Computed values

Compound & Space group & System & Functional & Remark & Lowest optical-branch frequency at the BZ center (negative for an imaginary mode) [1/cm] \\
\hline
Cu$_4$Mn$_4$PAs$_3$ & Amm2, no. 38 & - & MACE-MPA-0 (machine-learned potential) & not the ground state & 54.24 \\
InGa3O6 & R3 & +2.4% uniaxial strain along [0001], other dimensions held & GFN1-xTB (tight binding) & - & 72.93 \\